Simulation summary

Formula, Symmetry, System, Theory, Result
Cs3Ce2AgSe6, C2/m, -, hybrid DFT (HSE06), theoretical VBM–CBM gap 1.53 eV
Ba6SrZr(BO3)6, R-3, -, DFT (r2SCAN), K_0 70 GPa
LiBiPd2O4, P4/nmm, -, DFT (r2SCAN), energy offset between the first and second valence bands 0.64 eV
KCa2BiCl8, P2/m, -, r2SCAN+rVV10, electron effective mass 1.10 m₀
BeSeO3·H2O, P212121, -, DFT (r2SCAN), principal EFG component V_zz at the Be site 0.075 ×10²¹ V/m²; EFG asymmetry parameter η at the Be site 0.49; Be NQCC (absolute value) 0.096 MHz; highest-frequency Be NQR line 0.050 MHz; principal EFG component V_zz at the Se site -36.8 ×10²¹ V/m²; EFG asymmetry parameter η at the Se site 0.11
Co5NiPt2, Pbam, -, DFT (r2SCAN), local magnetic moment on Ni 0.88 Bohr magnetons; local magnetic moment on Pt 0.33 Bohr magnetons
Sr4TeSe3, P2/c, -, r2SCAN+rVV10, Te 5s PDOS per atom integrated over occupied states 1.8; occupied Te 5s band centre relative to the VBM -9.52 eV; Te 5p PDOS per atom integrated over occupied states 5.5; occupied Te 5p band centre relative to the VBM -1.06 eV; Se 4p PDOS per atom integrated over occupied states 5.5; occupied Se 4p band centre relative to the VBM -1.42 eV
ScTi2, Cmcm, -, DFT (r2SCAN), g(E_F) 0.38 per eV per atom
ZnBeTe2, R3m, -, r2SCAN+rVV10, theoretical VBM–CBM gap 2.14 eV
Y2Ir2Al, Immm, 193Ir Mössbauer spectroscopy, DFT (r2SCAN), iridium isomer shift referenced to metallic iridium 1.38 mm/s
C14H19NO, P21, -, r2SCAN+rVV10, N 2p PDOS per atom integrated over occupied states 3.6; occupied N 2p band centre relative to the VBM -3.02 eV
VFe2Pt, P4/mmm, -, DFT (r2SCAN), shear modulus 95.9 GPa; Young's modulus of elasticity 245 GPa; Poisson coefficient 0.28; volumetric mass density 11.3 g cm⁻³; bulk modulus B 182 GPa; universal anisotropic index 1.0
Rb3YAc2S6, C2/m, -, r2SCAN+rVV10, electron effective mass 0.60 m₀
Zr4Rh, I4/m, -, DFT (r2SCAN), σ_abs/V for a small spherical nanoparticle in water at λ = 400–700 nm 15 μm²/μm³; σ_abs/V for a small spherical nanoparticle in water at λ = 700–1350 nm 4.2 μm²/μm³
Ba7Sc7F34, C2/m, -, r2SCAN shifted to the HSE06 gap, RI at 589 nm (along b) 1.38; n at 589 nm along the indicatrix axis 31° from the crystallographic c axis 1.48; refractive index n at 19° from [100] (λ = 589 nm) 1.54
Nb3S4, C2/m, -, DFT (r2SCAN), logarithmic derivative of the magnetic moment with respect to volume 1.68; bulk modulus B 109 GPa